Simulation summary

Calculations on a Ni₅Al₆(01-14) slab in P-3m1 (spin-paired calculation) with r²SCAN yield a surface energy of 1.8 J/m2. With r²SCAN, we obtain for a Cu₂ZnSiTe₂Se₂(30-1) slab in C2 a surface energy of 0.4 J/m2.